non-crystalline Ga-Zn oxide of metal composition Ga:Zn = 5:1, Ga atom (bonded to 6 O at 1.93 to 2.25 Å), non-defective cell, melt-quench realization 6
functional: HSE06 on r2SCAN geometries
remark: such values missed their lab check; a learned potential made the glass
gallium-71 quadrupolar coupling C_Q: 13.8 MHz